Calculated properties

## amorphous InGaZnO4 with a low mass density of 4.75 g cm⁻³, Ga atom (bonded to 4 O; 2.58 Å from the defect) at an O vacancy (charge +2; the missing O was bonded to 1 In and 2 Ga; nearest metals In at 2.5 Å, Ga at 2.6 Å, Ga at 2.8 Å, Zn at 3.3 Å and Zn at 3.3 Å)
r2SCAN meta-GGA results
remark: such values missed their lab check; a learned potential made the glass
⁷¹Ga C_Q: 27.0 MHz
η (EFG): 0.58